When self-trapped holes (a peroxide at charge +2) in amorphous InGaZnO4 (cooled at 270 K/ps) (on atoms within a few Å of an O site at the top of the valence band, originally bonded to Zn at 1.84 Å, Ga at 1.89 Å, Zn at 1.92 Å) is calculated with DFT-r2SCAN (remark: a learned potential made the glass; not checked against measurements, and a related check on crystals missed; one site in one model; the holes would rather be in the valence band), the transition level below conduction band (+2/0) is 1.44 eV and the transition level above valence band (+2/0) is -0.03 eV. We ran DD-PBE0 on N on O's site in amorphous In-Ga-Zn oxide (In:Ga:Zn = 4:1:1) (at an O site originally bonded to In at 2.07 Å, In at 2.10 Å, In at 2.23 Å) (remark: a learned potential made the glass; not checked against measurements, and a related check on crystals missed; one site in one model) and found that its transition level below conduction band (+1/-1) is 0.38 eV and its transition level above valence band (+1/-1) is 2.53 eV. When fluorine substituting for oxygen in amorphous gallium zinc oxide with Ga:Zn = 1:5 (site: O, original coordination: 4 Zn (1.93, 1.95, 1.95, 2.02 Å)) is calculated with HSE06 (relaxed in HSE06) (remark: a learned potential made the glass; not checked against measurements; one site in one model; the ion has left its site, so it's more like an interstitial near a neutral vacancy), the transition level below conduction band (+1/-1) is -0.11 eV. When N on O's site in amorphous In-Ga-Zn oxide (In:Ga:Zn = 2:1:3) (mean over sites) is calculated with HISS (remark: a learned potential made the glass; not checked against measurements, and a related check on crystals missed), the transition level below conduction band (+1/-1) is 0.99 eV and the transition level above valence band (+1/-1) is 2.12 eV. We ran HSE06 (relaxed in HSE06) on O interstitial in amorphous In-Ga-Zn-O (In:Ga:Zn = 3:1:1) (site hosting a peroxide (O₂²⁻) unit at defect charge 0, one O lying 2.19 and 2.25 Å from two In atoms, the other 2.05 Å from Zn and 2.23 Å from In) (remark: a learned potential made the glass; not checked against measurements, and a related check on crystals missed; one site in one model) and found that its transition level below conduction band (0/-1) is 0.24 eV and its transition level above valence band (0/-1) is 1.99 eV. We ran DFT-r2SCAN on O vacancy in a-In2O3 (S7 (180-atom structural model)) (remark: a learned potential made the glass; not checked against measurements; the RPA puts such levels lower in energy) and found that its transition level below conduction band (+2/0, between each charge's most stable site) is -0.51 eV. When (O2)_i in amorphous In–Ga–Zn–O (In:Ga:Zn = 1:4:1) (site bordering a void, geometry at charge 0: spin-triplet O2, both O atoms without metal bonds) is calculated with DFT-HSE06 (remark: a learned potential made the glass; not checked against measurements, and a related check on crystals missed; one site in one model), the transition level below conduction band (0/-2) is 0.72 eV, the transition level below conduction band (0/-1) is 0.71 eV and the transition level below conduction band (-1/-2) is 0.72 eV. When fluorine substituting for oxygen in amorphous indium gallium oxide with In:Ga = 1:2 (where the host O had one 1.82 Å bond to Ga and two bonds to In of 2.10 and 2.21 Å) is calculated with HISS (remark: a learned potential made the glass; not checked against measurements; one site in one model; includes a lasting rearrangement of the glass), the transition level below conduction band (+1/-1) is -0.23 eV. When oxygen interstitial defect in a-In-Ga-O, In/Ga = 3/1 (site of a peroxide dumbbell at defect charge 0, one O lying 2.07 Å from Ga and 2.25 and 2.61 Å from two In, its partner 2.05 and 2.19 Å from two In) is calculated with HSE06 (relaxed in HSE06) (remark: a learned potential made the glass; not checked against measurements, and a related check on crystals missed; the RPA puts such levels lower in energy; one site in one model), the transition level below conduction band (0/-2) is 0.52 eV.